Computed values

With LDA, we obtain for Cu2HfAs2 in P-3m1 a DOS within ~0.2 eV of E_F of 0.157 states/eV per atom.
Calculations on Cu2 Ga3 La1 in P6/mmm (biaxially strained by +1.6% in the (10-10) plane) with r2SCAN yield a DOS within ~0.2 eV of E_F of 0.281 states/eV per atom, an E_strain of 4.960 meV per atom and a mean in-plane stress σ_∥ (positive = tensile) of 2.788 GPa.
With PBEsol+SOC, we obtain for D022 NbGa3 (uniaxial [001] strain of +0.8%) a DOS within ~0.2 eV of E_F of 0.164 states/eV per atom and an average Fermi velocity of 3.390 10⁵ m/s.
With HSE12s, we obtain for hcp Pb in P63/mmc (C2/m starting geometry) a DOS within ~0.2 eV of E_F of 0.477 states/eV per atom and an average Fermi velocity of 13.23 10⁵ m/s.
With optB88-vdW, we obtain for Ba1 Cu2 Si1 in Pmmn a DOS within ~0.2 eV of E_F of 0.338 states/eV per atom.
With rVV10, we obtain for C1 Sc2 Si1 Ti1 in P4/mmm (in the unit cell of Sc2TiGaC) a DOS within ~0.2 eV of E_F of 0.710 states/eV per atom.
With r2SCAN, we obtain for Hf3Ni2Cu in P4/mmm a DOS within ~0.2 eV of E_F of 0.943 states/eV per atom.
Calculations on Au1 Cu1 In4 in I422 with SCAN+rVV10 yield a DOS within ~0.2 eV of E_F of 0.342 states/eV per atom.
With optB88-vdW, we obtain for Pd1 Ti8 in I4/mmm a DOS within ~0.2 eV of E_F of 1.724 states/eV per atom.
Calculations on Au1 Ni1 Y1 Zn1 in R3m with MS2 yield a DOS within ~0.2 eV of E_F of 0.565 states/eV per atom and an average Fermi velocity of 5.349 10⁵ m/s.
With LDA, we obtain for Al3 Ir2 Ni1 Ti3 in P-62m a DOS within ~0.2 eV of E_F of 0.418 states/eV per atom.
With WC, we obtain for Pt3 Rh1 in Pm-3m (P = 4 GPa) a DOS within ~0.2 eV of E_F of 1.798 states/eV per atom and an average Fermi velocity of 3.191 10⁵ m/s.
With TPSS, we obtain for Mo1 Ru1 Ta1 W1 in P4mm a DOS within ~0.2 eV of E_F of 0.667 states/eV per atom and an average Fermi velocity of 3.648 10⁵ m/s.
With HSE06, we obtain for Ba1 Cu1 Li1 Si1 in R3m a DOS within ~0.2 eV of E_F of 0.264 states/eV per atom and an average Fermi velocity of 5.454 10⁵ m/s.
With GAM, we obtain for Pt1 Ti2 in I4/mmm a DOS within ~0.2 eV of E_F of 0.622 states/eV per atom, an average Fermi velocity of 4.495 10⁵ m/s, an intraband plasma frequency ω_p (isotropic average) of 4.723 eV, a basal-plane Drude plasma energy ħω_p of 5.107 eV, a ħω_p,c of 3.841 eV and a ρ × λ (directional average) of 10.84 10⁻¹⁶ Ω m².
With vdW-DF3-opt1, we obtain for S5 Sn3 Te1 in P3m1 a DOS within ~0.2 eV of E_F of 0.230 states/eV per atom.